First-principles data

## ordered AlAs₀.₅Sb₀.₅ in P3m1, No. 156, (112̄0) face, 10.4 Å thick
PBE+D3 results
electron affinity χ: 4.00 eV

## SnPtSe₄ in C2/m, No. 12, 2D form, 1L
vdW-DF-C09 results
electron affinity χ: 4.70 eV

## YLuO3 in P-3m1, (11-20) surface, 5.4 Å film
PBE results
electron affinity χ: 1.85 eV

## Ge₃SSeTe in P3m1, No. 156, (112̄0) face, 7.9 Å thick
AM05 results
electron affinity χ: 3.96 eV

## BiSbSeTe2 in R3m, sheet, 1 layer
PBEsol+D3 results
remark: doubtful
electron affinity χ: 4.52 eV

## Te, (0001) film, about 12 Å thick
HSE03 results
electron affinity χ: 5.02 eV

## Sb2SeTe2, sheet
PBE results
remark: doubtful
electron affinity χ: 4.26 eV

## MgTe, (110) film, about 12 Å thick
PW91 results
electron affinity χ: 4.23 eV